Calculations on an extra Zn atom in hydrogenated amorphous silicon carbide (SiC:H) with 42% H (mean over cells' lowest sites) with DD-PBE0 on r²SCAN geometries (remark: not checked against measurements; the glass is a bond-switching model; a charge between them is left out, as it didn't stay on the guest) yield a transition level above valence band (+2/0) of 0.80 eV. With harmonic transition-state theory on rev-vdW-DF2, we obtain for the reaction SiH3N(C(CH3)(NCH3))(CH3)* → SiH2N(C(CH3)(NCH3))(CH3)* + H* on Cu(111) (remark: this method missed its lab check on barriers; it probably has a faster way to split) a log10 of the forward rate constant in s⁻¹ (200 °C) of 13.0, a log10 of the forward rate constant in s⁻¹ (300 °C) of 13.1, a log10 of the forward rate constant in s⁻¹ (400 °C) of 13.1, a log10 of the backward rate constant in s⁻¹ (300 °C, per site at unit coverages) of 7.0 and a log10 of the reaction probability per collision from the gas (300 °C) of 0.0. With HSE06 on r²SCAN+rVV10 geometries, we obtain for Gd-doped layered hexagonal AlN (16.7% of cation sites, layers held flat) (wz (0001) in-plane lattice, ε∥ = -2%, 1 SQS, Al₄₀Gd₈N₄₈) (remark: not checked against measurements; 4f levels left out) a highest filled level relative to the wurtzite film's (aligned at the anions) of 0.61 eV and a lowest empty level relative to the wurtzite film's (aligned at the anions) of -0.69 eV. Calculations on oxygen interstitial in an platinum(111)/amorphous SiO₂/platinum(111) stack (2.0 Å from the outermost atomic plane of the electrode at interface 1, 9.9×10¹³ cm⁻²) with r2SCAN meta-GGA (remark: one site in one model) yield a number of Bader electrons that the electrode gains from the defect of -0.91, a length of the O atom's shortest bond, to Si of 1.64 Å and a Bader charge of the O atom of -1.27 e. Calculations on SrPdSn₃ [I4mm] (after r2SCAN structural relaxation) with r²SCAN+SOC + Boltzmann transport with a constant mean free path (remark: not checked against measurements) yield a transverse orbital magnetoresistance Δρ/ρ (averaged over three axes, with field times mean free path at 100 T nm) of 2.3 %, a transverse orbital magnetoresistance Δρ/ρ (averaged over three axes, with field times mean free path at 1000 T nm) of 56 %, a longitudinal orbital magnetoresistance Δρ/ρ (averaged over three axes, with field times mean free path at 100 T nm) of 1.3 % and a longitudinal orbital magnetoresistance Δρ/ρ (averaged over three axes, with field times mean free path at 1000 T nm) of 22 %. With r²SCAN+rVV10, we obtain for the etch step *ZrF4 + *O + HF(g) + H2O(g) → *ZrF4-F + *O-H + H2O(g) (HF splitting its H-F bond over ZrF4 and O, with H2O as the proton's relay) on fluorinated monoclinic ZrO2(-111), with 18.0 F per nm² (at a site with one Zr that starts bonded to O at 1.97, O at 1.99, O at 2.24, F at 2.02, F at 2.07, F at 2.16 and F at 2.36 Å, 1.33 nm² cell) (remark: not checked against measurements; an adsorbed atom ends beneath the surface; other bonds change too; the surface is metastable, as it has a lower form) a reaction energy (from the separated reactants to the separated products, at the best site found) of 0.02 eV. With r2SCAN meta-GGA, we obtain for a substitutional Cu impurity at the Si site in tungsten silicide [I4/mmm] (element-rich limits at μi = μi(pure element) or where a vacancy formation energy reaches zero, other compounds neglected) (remark: not checked against measurements; may not be converged with the cell's size) a solution energy (W-rich, Cu from bulk Cu) of 0.65 eV and a solution energy (Si-rich, Cu from bulk Cu) of 1.12 eV. Calculations on the 90 O atoms in a-In–Ga–Zn–O with cation ratio In:Ga:Zn = 1:1:2 (quenched structure 1, no defects) with LAK on r²SCAN geometries (remark: such values missed their lab check; a learned potential made the glass) yield a mean size of the quadrupole coupling C_Q of ¹⁷O (over all) of 3.28 MHz, a mean size of the quadrupole coupling C_Q of ¹⁷O (over the 40 bonded to 3 metals) of 4.32 MHz and a mean size of the quadrupole coupling C_Q of ¹⁷O (over the 50 bonded to 4 metals) of 2.45 MHz. Calculations on the Al-terminated θ-CuAl₂(110) surface with one F adatom per supercell (cut with its top layer 1.35 Å above the next (Al) layer, termination variant 1, 163 Å² surface cell) with LAK + Boltzmann transport (remark: the same calculation in r2SCAN missed its lab check on pure metals) yield a diffuseness 1 - p of electron scattering (share of drift momentum lost, 0 if specular) of 0.486, an added resistivity times thickness per surface of a thick film (averaged over current directions) of 6.53 μΩ cm nm, an added resistivity times thickness per surface of a thick film (current along [001]) of 5.46 μΩ cm nm, an added resistivity times thickness per surface of a thick film (current along [1-10]) of 7.59 μΩ cm nm, a diffuse-scattering cross-section per defect of 15.4 Å² and a rise in resistivity times thickness over the clean surface's, scaled to one defect per nm² of 2.07 μΩ cm nm. Calculations on a Ga atom (bonded to 5 O at 1.83 to 2.10 Å) in a-InGaZnO₄ (cooling rate 3 K/ps) (quenched structure 7, no defects) with r²SCAN with semicore states (remark: such values missed their lab check; a learned potential made the glass) yield a quadrupole coupling C_Q of ⁷¹Ga of -7.3 MHz. With r²SCAN ΔSCF on HSE06 geometries, we obtain for a Si atom (bonded to 4 O at 1.61 to 1.62 Å; 6.4 Å into the amorphous SiO2 from the interface) in a stack of a-SiO₂/β-Ga₂O₃(001) (remark: atoms' shifts narrowly missed their lab check; one small model of the interface; the frozen core made Si's shifts 12% too large in test molecules) a core-level Si 2p binding-energy shift (relative to the mean line inside the amorphous SiO2) of -0.12 eV. With scalar-relativistic r²SCAN, we obtain for a free pair of neutral germanium and tantalum atoms (zero of energy at infinitely separated atoms, lowest electronic state obtained) (remark: not checked against measurements; lacks spin-orbit coupling, which matters here) an interaction energy (1 Å apart) of 175.5 eV, an interaction energy (1.1 Å apart) of 110.2 eV, an interaction energy (1.2 Å apart) of 69.61 eV, an interaction energy (1.3 Å apart) of 44.10 eV, an interaction energy (1.4 Å apart) of 27.92 eV and an interaction energy (1.5 Å apart) of 17.26 eV. With r²SCAN+rVV10, we obtain for the reaction BCl3 → BCl2* + Cl* (dissociative adsorption) on clean α-quartz SiO₂(0001) terminated with Si–O–Si bridges (A_cell = 1.44 nm²) (remark: may be largely strain) a zero-point correction to the reaction energy (from the separated reactants to the product) of 0.03 eV. Calculations on ZrO₂ (polar orthorhombic Pca2₁) doped with Al on 6.25% of the cation sublattice and charge-balanced by vacancies on 1.56% of O sites ((001) film, biaxial strain ε = -3%, one Zr₃₀Al₂O₆₃ quasirandom cell, lowest-lying unconstrained +P to −P path found, 32 f.u.) with HSE06 on r²SCAN+rVV10 geometries (remark: not checked against measurements) yield a switching barrier of 35.5 meV per formula unit. With r²SCAN-D4//ωB97X-D3(BJ), we obtain for the electron-induced heterolytic dissociation Mo(C₄H₆)(CO)₄ → Mo(C₄H₆)(CO)₃⁻ + CO⁺ in the gas phase (ligand: butadiene) (remark: not checked against measurements) a thermochemical threshold energy at 0 K of 13.47 eV. With transition-state theory on ωB97M-V//r²SCAN+rVV10, we obtain for dichlorobis(cyclopentadienyl)hafnium adsorbed on amorphous Al₂O₃ with 7.2 OH per 100 Å² of surface (A = 1.11 nm², P = 10 Pa) (remark: not checked against measurements; one patch of a glass that a learned potential made; the slab has a lower form) a log10 of the equilibrium fractional coverage by the intact molecule, ignoring reactions (250 °C) of -0.9.